{"compound": "Si", "space_group": "Fd-3m", "system": "Fe interstitial at the 90° Shockley partial dislocation, Burgers vector 1/6⟨112⟩, line along ⟨110⟩, glide plane (111), core structure: glide set, with the single-period reconstruction, one defect per 15.4 Å of line", "method": "r2SCAN", "distance between iron and its closest atom in the bulk, charge +1 [Å]": 2.41, "Löwdin atomic charge on Fe in the bulk (q = +1) [e]": 0.77, "Hirshfeld-projected atomic moment of iron in the bulk for defect charge +1 [Bohr magnetons]": 2.46}